Crystal & Symmetry & Functional & Misfit strain for the best symmetry-preserving match to MgO(001) [%] & Area of the smallest interface cell matching the MgO(001) substrate to within 2% [Å²] & Lattice mismatch strain with MgO(001) for the best simple match that retains symmetry [%] & ε$_{misfit}$ on MgO(001) (best simple lattice match) [%] \\
\hline
Mn4Fe8AlB4 & P-4m2 & DFT (r2SCAN) & 1.0 & 9 & 1.0 & 1.0 \\